First-principles data

tetragonal Al4Cu5 (space group #139), (110) slab, d_slab = 16.7 Å
functional: r²SCAN
electron work function: 4.49 eV

tetragonal TaGeSb (space group #129), (100) slab, d_slab = 11.1 Å
functional: HISS+SOC
electron work function: 4.50 eV